Formula & Symmetry & Method & Bulk elastic modulus [GPa] \\
\hline
BaAuSn & P63/mmc & PET-MAD-S 1.6 (machine-learned potential) & 43 \\
BaPtZn$_2$ & #166 & HSE & 56 \\
chalcopyrite CuBSe$_2$ & - & GGA-PBEsol & 101 \\
Y$_2$Au$_2$Te & #187 & GGA-PBEsol & 76 \\